Simulation summary

GaN, Cd<sub>Ga</sub>–F<sub>N</sub> complex, charge 0, spin 1/2, about C1 symmetry, nucleus: Ga with 4 N at 1.93 to 1.96 Å, 3.12 Å from the atom with the most spin by r²SCAN on HSE06 geometries (remark: this charge is never the stable one) → ⁶⁹Ga quadrupole coupling constant 2.97 MHz, ∫(ρ↑ − ρ↓) dV over the atom's Voronoi cell 0.011 electrons